With PBEsol, we obtain for IrCu (C2/m) a shortest distance from Ir to another atom of 2.424 Å.